the SiH2I adsorbate on a tetragonal WSi2(112) slab with Si termination and a pre-existing W adlayer of 18.5 atoms nm⁻² (in-plane cell area 1.24 nm²) was studied in RPBE//rev-vdW-DF2 (remark: the same calculation in rev-vdW-DF2 missed its lab check on clean surfaces; an adsorbed state may be short-lived; the layer is metastable), where its formation energy E_f with respect to gaseous SiH4, HI and H2 equals -3.24 eV.
CF2* on Pt(111) was studied in r²SCAN+rVV10//rev-vdW-DF2 (remark: the same calculation in rev-vdW-DF2 missed its lab check), where its formation energy E_f with respect to gaseous HF, CH4 and H2 equals 1.82 eV.
Within rev-vdW-DF2, hydrogen atom adsorbed on Al/Co-terminated CoAl (110) at a CO precoverage of 6.6 per nm² (in-plane cell area 0.91 nm²) (remark: this method missed its lab check on clean surfaces) is found to have an energy of formation from H2(g) of -0.36 eV and a change in adsorption energy relative to the clean surface (positive = weaker binding) of 0.38 eV.
Cu(CF2C(O)CHC(CF3)O)(hfac) adsorbed on Al/Cu-terminated η2-CuAl(001) (axes b < c < a) (hfac: hexafluoroacetylacetonate) was studied in rev-vdW-DF2 (remark: this method missed its lab check; some starts fell apart, so it may be short-lived), where its formation energy relative to Cu(s), H2O(g), CH4(g), HF(g) and H2(g) equals 14.97 eV.
interstitial O near the interface of monoclinic HfO2(001) on amorphous SiO2 (2.3 Å into the monoclinic HfO2 from interface 2, bonded to 3 Hf at charge 0, bonded to 3 Hf at charge -2, Fermi level at the VBM of monoclinic HfO2, against O2 molecules) was studied in HISS (remark: one site in one model; the defect moves or rebonds away from this site; its depth differs with its charge; not checked against measurements), where its defect formation energy in charge state -2 equals 6.39 eV.
adsorbed SiH3 on Ir(111) with preadsorbed Cl at 7.8 atoms/nm² (in-plane cell area 1.03 nm²) was studied in optB88-vdW//rev-vdW-DF2 (remark: the same calculation in rev-vdW-DF2 missed its lab check on clean surfaces; a bond is so stretched that an adsorbate may be little more than its pieces; the layer rearranges into a higher form than its reference, and a lower one may exist; an adsorbed state may be short-lived; the search may have missed a lower arrangement of the layer), where its reaction energy of formation from gaseous SiH4 and gaseous H2 equals -1.21 eV.
Within HSE06+D3(BJ), substitutional S on the O site near the interface of amorphous HfO2 on monolayer MoS2 (0.9 Å into the amorphous HfO2 from interface 2, at a site bonded to 3 Hf, Fermi level at the VBM of monolayer MoS2, against orthorhombic S8 and O2 molecules) (remark: one site in one model; includes a wider rearrangement of the stack; not checked against measurements) is found to have a defect formation energy in charge state +1 of 1.35 eV.
Within DFT-r2SCAN, V_Al near the interface of coherently strained Al0.5Ga0.5N on GaN(0001) (1.0 Å into the Al0.5Ga0.5N from interface 2, the N face, (000-1), of GaN against Al0.5Ga0.5N, at a site bonded to 4 N, Fermi level at the VBM of GaN, against fcc Al) (remark: one site in one model; a broken-symmetry spin state; not checked against measurements) is found to have a defect formation energy in charge state +1 of 9.42 eV.
near-interface As vacancy in HfO2/GaAs(110) (0.9 Å into the GaAs from interface 1, the upper (110) face of GaAs against HfO2, at a site bonded to 3 Ga + 1 Hf, Fermi level at the VBM of GaAs, against grey As) was studied in DFT-r2SCAN (remark: one site in one model; the defect moves or rebonds away from this site; includes a wider rearrangement of the stack; not converged with the cell's size; not checked against measurements), where its defect formation energy in charge state -2 equals 3.33 eV and its defect formation energy in charge state -3 equals 4.02 eV.
interstitial H near the interface of HfO2 on Ge(001) (0.2 Å into the Ge from interface 1, the upper (001) face of Ge against HfO2, bonded to 1 O at charge +1, bonded to 1 O at charge -1, Fermi level at the VBM of Ge, against H2 molecules) was studied in HISS (remark: one site in one model; the H stays a proton, with its electrons on the stack's own atoms; not checked against measurements), where its defect formation energy in charge state -1 equals 0.57 eV.
Rh(CH2CHCHCH)Cp adsorbed on Rh(100) was studied in RPBE//rev-vdW-DF2 (remark: the same calculation in rev-vdW-DF2 missed its lab check; an adsorbate's ring lies on the surface, and has nearly left its metal), where its formation energy referenced to solid Rh and gas-phase CH4 and H2 equals 10.73 eV.
CH2C(CH)CH2 adsorbed on the Al/Ru-terminated RuAl(110) surface was studied in RPBE//rev-vdW-DF2 (remark: the same calculation in rev-vdW-DF2 missed its lab check), where its reaction energy of formation from gaseous CH4 and gaseous H2 equals 4.87 eV.